Computed values

HSE06 run on α-molybdenum ditelluride, substitutional niobium impurity at the molybdenum site (Nb_Mo) (remark: may be too deep; less sure for a partly filled d or f shell; this method missed its lab check) finished: transition level ε(-1/0) measured from the VBM = 0.19 eV, transition level ε(-1/0) measured down from the CBM = 1.02 eV
G0W0@r2SCAN + r2SCAN relaxation energies run on sellaite (magnesium fluoride), interstitial arsenic (As_i) (remark: a lower state may be missing; the host's gap may be too narrow; not converged with the cell's size; not checked against measurements) finished: transition level ε(0/+1) measured from the VBM = 8.08 eV, transition level ε(-1/0) measured from the VBM = 8.83 eV, transition level ε(-2/-1) measured from the VBM = 9.96 eV